Computed values

tetragonal Si4C3Ge in P-4m2 by r2SCAN → near-Fermi-level density of states (DOS, window half-width ≈ 0.2 eV) 0.159 states/eV per atom
monoclinic hafnium scandium titanium silicide (Hf3ScTi4Si8) in Pm by r2SCAN+SOC (remark: doubtful: the average over energy may be far from the value at the Fermi level itself, and can even change the other way) → near-Fermi-level density of states (DOS, window half-width ≈ 0.4 eV) 0.363 states/eV per atom
tetragonal TiBaO2Te in I4mm by MACE-MPA-0 (machine-learned potential) → mean atomic volume 19.1 Å3/atom
Co3Ni2Si10 in R-3m, -3% biaxial strain in the (11-20) plane by LDA → mean atomic volume 12.0 Å3/atom
orthorhombic Sn2CGe in Pmm2 by r2SCAN+rVV10 → calculated energy band gap 0.00 eV
hexagonal Re-Ga compound ReGa2 in P63/mmc by PET-OMAD-S (machine-learned potential) → E_f 0.29 eV atom⁻¹
hexagonal In2MgSiO6 in P-6m2 by MACE-MPA-0 (machine-learned potential) → mean atomic volume 11.8 Å3/atom
trigonal Sn2GeSe3 in P-3m1, -3% biaxial strain parallel to (10-10) by PBEsol → mean atomic volume 23.9 Å3/atom
Cs2AgF4 in I4/mmm by optB88-vdW (remark: doubtful: a missing or small moment may come from starting with too little spin, or none) → near-Fermi-level density of states (DOS, window half-width ≈ 0.2 eV) 0.482 states/eV per atom
trigonal cadmium magnesium sulfide (Cd2MgS3) in P3m1 by GW (G₀W₀@LDA) → calculated minimum direct energy gap 2.727 eV
monoclinic ordered Ge0.5Si0.5O2 in P2 by r2SCAN → shortest bond length from O to its first coordination sphere 1.616 Å, maximum distance from O to its first-shell neighbors 1.742 Å
Ag4In in P-6m2, +2.4% biaxial strain in the (0001) plane by r2SCAN → near-Fermi-level density of states (DOS, window half-width ≈ 0.2 eV) 0.246 states/eV per atom